compound	space group	theory	result
Ca2Cu2Ga3	C2/m, monoclinic	r2SCAN	unscreened free-carrier plasma energy ħω_p 4.64 eV; minimum Drude plasma frequency over polarization directions 3.93 eV; energy of the lowest plasmon mode 12.83 eV; −ε_1/ε_2 at 633 nm 0.30; solar energy absorption of an opaque layer 38 %; T_vis of a 10 nm film 24 %
Y4Mg5Zr	P4/mmm, tetragonal	r2SCAN	logarithmic volume derivative of the magnetic moment 0.51; bulk modulus of elasticity 47.3 GPa
HfTiGa2	I41md, tetragonal	r2SCAN	atomic volume 17.5 Å³ per atom
Na3CdIn3Cl8	R-3m, rhombohedral	r²SCAN+rVV10	in-plane (ab) electron effective mass 0.57 m_0; electron effective mass along c 0.74 m_0